DFT results

DFT-HSE06 gives the Va_S defect in CuGeLa3S7 (space group P63, No. 173) (site 6c at 0.11 0.59 0.73) (remark: further charges may be stable) an E(2+/0) - E_VBM of 0.90 eV and an E_CBM - E(2+/0) of 1.81 eV.
DFT-HSE06 predicts that Si on C's site next to a vacancy of C in C (space group Fd-3m) has an E(+/0) - E_VBM of 0.12 eV, a donor ionization energy (+/0) of 5.19 eV, an acceptor ionization energy (0/-) of 1.43 eV, an E_CBM - E(0/-) of 3.87 eV, an E(-/2-) - E_VBM of 2.27 eV and an E_CBM - E(-/2-) of 3.04 eV.
DFT-HSE06 gives the Cd_i defect in Cd2O3Zn (space group Imm2, No. 44) (remark: further charges may be stable) an E(2+/+) - E_VBM of 1.22 eV, an E_CBM - E(2+/+) of 0.04 eV, an E(+/0) - E_VBM of 1.25 eV and a donor ionization energy (+/0) of 0.01 eV.
DFT-HSE06 predicts that C on N's site in BeGeN2 (space group Pna21) (site 4a at 0.09 0.63 0.39) has an E(+/0) - E_VBM of 0.02 eV, a donor ionization energy (+/0) of 5.01 eV, an acceptor ionization energy (0/-) of 1.42 eV and an E_CBM - E(0/-) of 3.61 eV.